Computed values

Compound & Symmetry & Functional & Result \\
\hline
Sr3Pd2Ga2 & Pbcm & DFT-r2SCAN & Pd 4d electron count per atom (filled states) 9.5; palladium 4d band centre (filled states only, Fermi level at zero) -3.05 eV; Ga 4s electron count per atom (filled states) 1.5; gallium 4s band centre (filled states only, Fermi level at zero) -6.08 eV; Ga 4p electron count per atom (filled states) 2.8; gallium 4p band centre (filled states only, Fermi level at zero) -1.63 eV \\
YSc4Se5 & Immm & DFT-r2SCAN & Y 4d electron count per atom (filled states) 2.3; Sc 3d electron count per atom (filled states) 2.0; scandium 3d band centre (filled states only, Fermi level at zero) -3.17 eV; Se 4p electron count per atom (filled states) 4.7; selenium 4p band centre (filled states only, Fermi level at zero) -5.32 eV \\
C16H17NO & Pc & r2SCAN+rVV10 & C 2p electron count per atom (filled states) 2.9; DOS-weighted average of E − E_VBM over occupied C 2p states -4.53 eV; H 1s electron count per atom (filled states) 0.7; DOS-weighted average of E − E_VBM over occupied H 1s states -5.25 eV; O 2p electron count per atom (filled states) 4.7; DOS-weighted average of E − E_VBM over occupied O 2p states -3.03 eV \\
Ge2La5Ru & Pbam, no. 55 & DFT-r2SCAN & Ge 4s electron count per atom (filled states) 1.4; germanium 4s band centre (filled states only, Fermi level at zero) -7.76 eV; Ge 4p electron count per atom (filled states) 3.0; germanium 4p band centre (filled states only, Fermi level at zero) -1.58 eV \\
I6Li3Sc & C2, no. 5 & r2SCAN+rVV10 & Sc 3d electron count per atom (filled states) 1.6; I 5p electron count per atom (filled states) 5.5; DOS-weighted average of E − E_VBM over occupied I 5p states -1.51 eV \\
NiY3Zn3 & Imm2, no. 44 & DFT-r2SCAN & Y 4d electron count per atom (filled states) 2.4; yttrium 4d band centre (filled states only, Fermi level at zero) -1.73 eV; Ni 3d electron count per atom (filled states) 8.9; nickel 3d band centre (filled states only, Fermi level at zero) -1.88 eV; Zn 3d electron count per atom (filled states) 9.9; zinc 3d band centre (filled states only, Fermi level at zero) -7.29 eV \\
BaNiO8P2 & P-3, no. 147 & r2SCAN+U & Ba 5p electron count per atom (filled states) 6.0; DOS-weighted average of E − E_VBM over occupied Ba 5p states -9.80 eV; Ni 3d electron count per atom (filled states) 7.9; DOS-weighted average of E − E_VBM over occupied Ni 3d states -3.75 eV; P 3p electron count per atom (filled states) 1.0; DOS-weighted average of E − E_VBM over occupied P 3p states -4.70 eV \\
Ca4RhSr & Immm, no. 71 & DFT-r2SCAN & Rh 4d electron count per atom (filled states) 9.0; rhodium 4d band centre (filled states only, Fermi level at zero) -1.98 eV \\